DFT results

compound, symmetry, case, theory, remark, result
Ti2Ni3Cu3, R32, -, DFT (r2SCAN), -, DOS within ~0.2 eV of E_F 0.473 states/eV per atom
AgCuLa₂(010) surface, Pmn2₁, 22.4 Å slab, hybrid DFT (HSE06), -, DOS within ~0.2 eV of E_F 0.626 states/eV per atom
4H-Ag(112̄0) surface, P6₃/mmc, 5.7 Å slab, SCAN+rVV10, doubtful, DOS within ~0.2 eV of E_F 0.435 states/eV per atom
Ti5MnPt6, Immm, "(001) surface, 11.8 Å film", DFT-PBEsol, -, DOS within ~0.2 eV of E_F 1.127 states/eV per atom; DOS spin polarization near E_F 0.68 %; largest single-site spin moment (m_max) 2.468 μ_B
Zr3Ti2N5, I4/mmm, "(001) surface, 11.1 Å film", DFT (r2SCAN), doubtful, DOS within ~0.2 eV of E_F 0.445 states/eV per atom
TaNb2Al, P4/mmm, "(110) surface, 7.2 Å film", rev-vdW-DF2, -, DOS within ~0.2 eV of E_F 1.194 states/eV per atom
rock-salt NNp(001) surface, -, 9.6 Å slab, DFT-PBEsol, -, DOS within ~0.2 eV of E_F 2.529 states/eV per atom; DOS spin polarization near E_F 83.08 %
IrRh4, R-3m, "(10-11) surface, 6.9 Å film", N12, -, DOS within ~0.2 eV of E_F 1.719 states/eV per atom